{"compound": "Si4TaTi2Zr", "space_group": "Pmmm", "method": "WC", "mean atomic volume [Å³ per atom]": 15.5}